ZnNi2IrSc2Hf2 (space group R3m) (4 + 4 superlattice) was studied in r²SCAN, where its density of states within about 0.4 eV of the Fermi level equals 0.658 states/eV per atom.